At the rev-vdW-DF2//r2SCAN+rVV10 level, the reaction O-[C5H13O2Si]* + Hf(OtBu)4 → O-Hf(OtBu)3* + [C5H13O2Si]OtBu (Hf(OtBu)4 = tetrakis(tert-butoxo)hafnium) at a full inhibitor layer of trimethoxy(propyl)silane (bound by Si(nPr)(OMe)3 + H* → SiC5H13O2* + CH4O; 2.8 per nm²), less one molecule per cell, on a-SiO2 (4.1 OH/nm²) (1.45 nm² surface unit cell) (remark: not checked against measurements; one patch of a glass that a learned potential made; the separated products may be too high; the slab has a lower form) shows a ΔE_r for non-interacting reactants going to non-interacting products of -0.32 eV.
At the optB88-vdW//rev-vdW-DF2 level, H loss from cyclo[C(CH2CH3)CH2CH2CH2CH2]* to the surface, giving cyclo[C(CH2CH3)CH2CH2CH2CH]* + H*, on Ru(10-11) (remark: not checked against measurements) shows a reaction energy with each species adsorbed separately of -0.70 eV.
At the RPBE//rev-vdW-DF2 level, the reaction Ti(N(CH3)2)2Cl2* + H* → Ti(N(CH3)2)Cl2* + HN(CH3)2* on N/Ti-terminated TiN(100) (remark: this method puts whole depositions too far uphill) shows a reaction energy with each species adsorbed separately of 0.02 eV.
According to RPBE//rev-vdW-DF2, the surface reaction SiCl3* → SiCl2* + Cl* on the Si-terminated PtSi(011) surface (axes b < a < c) (remark: not checked against measurements) has a reaction energy with each species adsorbed separately of -0.18 eV.
At the HSE06-D3(BJ)//r2SCAN+rVV10 with a ωB97M-V cluster correction level, the reaction SiHCl(g) + H* → SiH2Cl* (insertion in a surface bond) at a surface Si atom that is rebonded to a step on stepped H-covered Si(001)-(2×1) with SB steps of the rebonded type (surface cell area 4.73 nm²) (remark: not checked against measurements; other bonds change too; the product isn't quite the equation's) shows a reaction energy ΔE, separated reactants → product of -0.72 eV.
According to r2SCAN+rVV10, the reaction Na-O + H2O → Na-OH + H-O of one molecule with one Na-O bond in non-crystalline Na2Si2O5 (attack at Na in 5-fold O coordination, breaking a typical 2.23 Å bond to O, which has 1 Si and 3 Na nearest neighbors and bond angles of 97°, 97° and 134° with that bond) (remark: this method missed its lab check on reaction energies; a learned potential made the glass; other bonds change too; the search is unsure in glasses with a metal; the attacked bond doesn't fully break) has an energy of reaction from the separated gas molecule and glass, negative when energetically favored of 0.36 eV.
According to RPBE//r2SCAN+rVV10, the ligand transfer F* + TiCl4 → Cl* + TiFCl3, which hands Cl to a top La atom (originally bonded to 9 F) on LaF3(0001) facet (surface unit cell of 1.33 nm²) (remark: not checked against measurements; other bonds change too) has an energy change of reaction, separated reactants to products after desorption of -0.19 eV, an energy of reaction from the isolated reactants to the adsorbed products, without desorption of 0.05 eV and a ΔE_des of the gaseous product of -0.25 eV.
According to r2SCAN+rVV10//rev-vdW-DF2, CH2C(C)O* dissociation into CH2CO* and C* on Rh(111) (remark: not checked against measurements; the slab's lower magnetic state isn't used) has a reaction energy with each species adsorbed separately of -0.39 eV.
According to HSE06-D3(BJ)//r2SCAN+rVV10, the etch step *OH + *OH → *O + H2O(g) (H2O forming from OH and a neighbouring OH; once the site has reacted with 2 HF) on uncovered amorphous HfO2 surface (surface unit cell of 1.19 nm²) (remark: not checked against measurements; one patch of a glass that a learned potential made; the initial surface may have a lower form) has a ΔE_rxn including desorption of the products of 2.09 eV and an energy change of the surface reaction up to the adsorbed products, without desorption of 1.07 eV.
At the rev-vdW-DF2//r2SCAN+rVV10 level, the etch step CCl4(g) → CCl3 (near the surface, with no covalent bond to it) + Cl (on 1 Al), where the CCl3 is held as a cation (CCl4 breaking its C-Cl bond) on bare α-Al2O3(0001) (1.37 nm² cell) (remark: not checked against measurements; the product is barely a minimum) shows a ΔE_rxn (separated reactants → product) of -0.27 eV.
At the rev-vdW-DF2 level, the reaction Al(CH3CH(CH2)CH3)2* + Ta(CH3)3Cl2* → Al(CH3CH(CH2)CH3)2Cl* + Ta(CH3)3Cl* on Al-terminated Al3Ta(110) (remark: this method puts whole depositions too far uphill; an adsorbed state has a lower form, perhaps behind a barrier; a pose with a barely broken bond is lower) shows a reaction energy with each species adsorbed separately of -2.19 eV.
At the rev-vdW-DF2 level, the reaction Ru(chd)(CO)2* → Ru(CO)2* + chd* on Ru/Si-terminated CsCl-type RuSi(110) (chd: 1,3-cyclohexadiene) (remark: this method puts whole depositions too far uphill) shows a reaction energy with each species adsorbed separately of 0.15 eV.
At the optB88-vdW//rev-vdW-DF2 level, the reaction MoF4* → MoF3* + F* on Mo/N-terminated β-Mo2N(001) (remark: this method puts whole depositions too far uphill) shows a reaction energy with each species adsorbed separately of 0.32 eV.
According to optB88-vdW//r2SCAN+rVV10, the reaction N-H* + Mo(MeCp)(CO)2(NO) → N-Mo(CO)2(NO)* + MeCpH (Mo(MeCp)(CO)2(NO) = dicarbonyl(methylcyclopentadienyl)(nitrosyl)molybdenum) on AlN(0001) slab in which three of every four top aluminum atoms carry NH2 and the fourth carries NH3 (1.00 nm² surface unit cell) (remark: not checked against measurements; the polar slab has an unscreened field) has a ΔE_r for non-interacting reactants going to non-interacting products of 0.14 eV and an E(separated products) − E(separated reactants), with the surface annealed of -0.13 eV.
At the rev-vdW-DF2 level, the elementary step SiICH2CHCH2* → CH2CHCH2* + SiI* on Si-terminated IrSi(011) (b < a < c setting) (remark: not checked against measurements; an adsorbate has partly split) shows a reaction energy with each species adsorbed separately of 0.26 eV.
At the r2SCAN+rVV10//rev-vdW-DF2 level, the dissociation of adsorbed CH3N(CH2)CH2CN(CH3)CH3 into adsorbed CH3N(CH)CH2CN(CH3)CH3 and H on Ni(111) (remark: not checked against measurements) shows a reaction energy with each species adsorbed separately of 0.04 eV.
At the rev-vdW-DF2 level, HI(a) + Br(a) → HBr(a) + I(a) on Mo(110) (remark: not checked against measurements) shows a reaction energy with each species adsorbed separately of 0.11 eV.
According to rev-vdW-DF2//r2SCAN+rVV10, the reaction Cl* + H* → HCl(g) (recombinative desorption) at neighbouring atoms of two dimers in one row (Ge-Cl and Ge-H) on otherwise hydrogen-covered Si0.75Ge0.25(001)-(2×1) surface, epitaxially strained to the Si lattice parameter (−1.0%) (surface cell area 2.36 nm²) (remark: not checked against measurements; one random arrangement of the alloy) has an overall reaction energy, products separated of 2.25 eV.
According to optB88-vdW//rev-vdW-DF2, the surface reaction CH3C(O)CHCCH2_ads → CH3C(O)CHCCH_ads + H_ads on IrAl(110), Al/Ir termination (remark: not checked against measurements) has a reaction energy with each species adsorbed separately of -0.47 eV.
According to rev-vdW-DF2//r2SCAN+rVV10, the reaction BuPO3H2 → C4H10O3P* + H* (by C-H scission; BuPO3H2 = butylphosphonic acid) on clean Cu(111) (1.48 nm² surface unit cell) (remark: not checked against measurements) has a ΔE_r for forming the adsorbed products from the non-interacting reactants, with the surface annealed of -0.22 eV.
At the optB88-vdW//rev-vdW-DF2 level, dissociation of adsorbed CH2NH2 into adsorbed CHNH2 and an adsorbed H atom on Ni-terminated δ-Ni2Si(100) (axes b < a < c) (remark: not checked against measurements) shows a reaction energy with each species adsorbed separately of 0.45 eV.
At the r2SCAN+rVV10//rev-vdW-DF2 level, the reaction Co(iPr-amd)* + H* → Co* + HiPr-amd* on Al/Co-terminated CoAl(110) (HiPr-amd: N,N'-diisopropylacetamidine, iPr-amd: N,N'-diisopropylacetamidinate) (remark: this method puts whole depositions too far uphill; the energy of spin polarization is rev-vdW-DF2's; the program warned about an electronic state; the slab's lower magnetic state isn't used) shows a reaction energy with each species adsorbed separately of 0.82 eV.
At the r2SCAN+rVV10//rev-vdW-DF2 level, the reaction CH4* → CH3* + H* on Si-terminated ZrSi2(021) (axes c < a < b) (remark: not checked against measurements) shows a reaction energy with each species adsorbed separately of -0.98 eV.
At the RPBE//rev-vdW-DF2 level, surface decomposition of CH3NH2* to CH3NH* + H* on the Al termination of Al3Ti(110) (remark: not checked against measurements) shows a reaction energy with each species adsorbed separately of -0.07 eV.